compound & symmetry & system & method & remark & result \\
\hline
Ta$_{5}$Nb$_{2}$N$_{7}$ & P$\bar{6}$m2, hexagonal & vanadium-on-niobium substitution, x_V = 25% & HSE06 & - & calculated E$_{LUMO}$ − E$_{HOMO}$ 0.023 eV \\
Na$_{2}$AgSbCl$_{6}$ & R3, rhombohedral & manganese-on-silver substitution (Mn$_\text{Ag}$), 1 out of 4 & BEEF-vdW & doubtful: it includes the strain energy of another functional's geometry & substitution energy E$_{sub}$ 0.23 eV \\
NiCu & - & (001)-oriented film, with a thickness of about 12 Å & PBEsol & - & net magnetization 0.14 μB per atom \\
V$_{4}$Cr$_{5}$ & I4/mmm, tetragonal & (110) slab, film thickness 6.1 Å & HISS & - & calculated band gap 0.00 eV \\
ZrNbO4 & I41md & (110) surface, 9.6 Å film & PBEsol & - & ionisation energy 4.20 eV \\
VCo3 & Pm-3m & Zn substituting for V, 1 in 8 & r2SCAN & - & lattice constant a 3.479 Å; ⟨d⟩ from the doped site to its 12 NNs 2.483 Å; volume change per atom 0.229 % \\
Mg8In3 & C2/m & (100) surface, 14.4 Å film & TM & - & D(E) averaged from about 0.2 eV below to about 0.2 eV above E$_{F}$ 0.432 states/eV per atom \\
SrAgAl$_{2}$Si & Imm2, orthorhombic & - & HSE06 & - & D(E) averaged from about 0.2 eV below to about 0.2 eV above E$_{F}$ 0.193 states/eV per atom \\
Pt$_{3}$Au$_{2}$ & P$\bar{3}$m1, trigonal & neutral gold vacancy (V$_\text{Au}$), cell size N$_{atoms}$ = 35 & r2SCAN & - & D(E) averaged from about 0.4 eV below to about 0.4 eV above E$_{F}$ 0.913 states/eV per atom \\
Zn$_{2}$AlNO$_{2}$ & Cmc2$_{1}$, orthorhombic & (100) slab, film thickness 4.7 Å & PBEsol+D3(BJ) & - & ionisation energy 5.47 eV \\
La2Cu6Al & P-3m1 & - & r2SCAN & - & calculated density 7.274 g/cc; average nearest-neighbor distance 2.619 Å; lattice constant a 5.525 Å; c lattice constant 5.924 Å; mean nearest-neighbour (NN) separation for copper 2.497 Å \\
MgCd$_{2}$Se$_{3}$ & Imm2, orthorhombic & (010) slab, film thickness 6.4 Å & HSE06 & - & ionisation energy 6.45 eV \\
NbMo3S8 & - & neutral Mo vacancy (site 3 of 3) in a sheet, 36-atom cell, from the pure elements & PBEsol & - & formation energy E$_{f}$ 6.87 eV \\
ScCuGe & P-62m & In substituting for Ge (next to 6 Cu and 3 Sc), 16.7% In & r2SCAN & - & lattice constant a 6.539 Å; c lattice constant 4.019 Å; ⟨d⟩ from the doped site to its 9 NNs 2.748 Å; volume change per atom 2.702 % \\
NbAu$_{2}$ & P6/mmm, hexagonal & zirconium-on-niobium substitution (Zr$_\text{Nb}$), 1 out of 9 & PBEsol & - & D(E) averaged from about 0.4 eV below to about 0.4 eV above E$_{F}$ 0.339 states/eV per atom \\
Tl$_{4}$InBr$_{5}$ & I4/m, tetragonal & (100) slab, film thickness 5.2 Å & HSE06 & - & EA 2.51 eV \\
LaAgOSe & P4/nmm, tetragonal & cadmium-on-silver substitution (Cd$_\text{Ag}$), 1 out of 8 & r2SCAN+SOC & - & substitution energy E$_{sub}$ 0.84 eV \\
Ni3V2O8 & Cmce & Ru substituting for V, 1 in 4 & PBEsol & doubtful & total spin magnetic moment of the cell 9.017 μ_B; maximum site-projected spin moment 1.425 μ_B \\
BaZrP2 & R-3m & (11-20) surface, 3.9 Å film & HSE06 & - & calculated band gap 1.70 eV \\
In3Ga2AlP6 & Pm & - & HSE06 & - & calculated max. energy gap near E$_{F}$ 2.061 eV; calculated E$_{LUMO}$ − E$_{HOMO}$ 2.061 eV \\
Ag$_{4}$Cu$_{2}$AsPSe$_{8}$ & C2, monoclinic & - & r2SCAN & - & excess enthalpy over a mechanical mixture of I$\bar{4}$ Ag$_{2}$CuPSe$_{4}$ and I$\bar{4}$ Ag$_{2}$CuAsSe$_{4}$ 1.596 meV atom⁻¹ \\
Sr$_{2}$Mg$_{2}$Ag$_{3}$AuZn$_{2}$ & C2, monoclinic & - & PET-MAD-S 1.6 (machine-learned potential) & - & E$_{form}$ -0.31 eV atom⁻¹ \\
Co$_{10}$CuNi & Cm, monoclinic & - & rSCAN & doubtful: it includes the strain energy of another functional's geometry & E$_{form}$ 0.03 eV atom⁻¹ \\
Sc$_{6}$Ru$_{5}$Co & Immm, orthorhombic & - & r2SCAN & - & volume 16.1 Å³ per atom \\